Calculated properties

Calculations on bare Ir(100) following fluorine adsorption, 27.2 × 10¹⁴ cm⁻² F added (lateral cell area of 1.18 nm²) with RPBE//r²SCAN+rVV10 (remark: a rebuilt layer, which a real surface needn't reach; r2SCAN+rVV10 missed its lab check on level shifts) yield a work function of 7.51 eV and a change in work function from the unmodified surface of 2.11 eV.

With rev-vdW-DF2, we obtain for an adlayer of MeCp on Rh(100) (1.82 nm² cell) a work function (0.6 per nm²) of 4.81 eV, a mean Bader charge per adsorbate (0.6 per nm²) of -0.14 e, a work function (1.1 per nm²) of 4.38 eV, a mean Bader charge per adsorbate (1.1 per nm²) of -0.19 e, a work function (1.7 per nm²) of 4.10 eV and a mean Bader charge per adsorbate (1.7 per nm²) of -0.24 e.